Simulation summary

r²SCAN predicts that Bi2YSbO8 [Cmmm] has an Y 4d projected DOS at the Fermi level (states/eV per Y atom) of 0.033, a Bi 6s projected DOS at the Fermi level (states/eV per Bi atom) of 0.25, a Bi 6p projected DOS at the Fermi level (states/eV per Bi atom) of 0.009, a Sb 5s projected DOS at the Fermi level (states/eV per Sb atom) of 0.010, a Sb 5p projected DOS at the Fermi level (states/eV per Sb atom) of 0.033 and an O 2p projected DOS at the Fermi level (states/eV per O atom) of 0.15.
r²SCAN predicts that ZnGdCsO3 [Cmcm] has a Cs-site Vzz of 9.11 ×10²¹ V/m², a Cs quadrupolar asymmetry parameter ηQ of 0.26, a Cs NQCC (absolute value) of 0.755 MHz, a frequency of the uppermost Cs NQR line of 0.161 MHz, a Gd-site Vzz of 20.0 ×10²¹ V/m² and a Gd quadrupolar asymmetry parameter ηQ of 0.50.
r2SCAN+U+rVV10 gives WTl3I2Br6 [P-1] an electron effective mass at 20° from [101] of 0.66 m₀, an electron effective mass at 17° from [10−1] of 1.4 m₀ and an electron effective mass at 22° from [110] of 4.5 m₀.
r²SCAN gives AlFe2Y [Pmma] an imaginary part of the dielectric constant due to interband transitions at 3 eV of 14 and an imaginary part of the dielectric constant due to interband transitions at 5 eV of 6.1.